DFT results

With r²SCAN, we obtain for vanadium substituting for Ti in cubic TiN (space group #225) (remark: not checked against measurements) a heat of solution of vanadium (references: bulk V and bulk Ti) of 1.31 eV.